Computed values

- adsorbate-free W(110), surface W atom (bonded to 10 W, and to Cl of the adsorbate; 0.1 Å above the adsorbate-free surface's top heavy atom) beside intact adsorbed SiMe3Cl, coverage 0.88 per nm²: r²SCAN on r²SCAN+rVV10 geometries (remark: at best metastable, as a reacted form is lower) ground-state Bader charge of W 0.11 e, Bader charge on core-ionised W, counting the hole's positive charge -0.46 e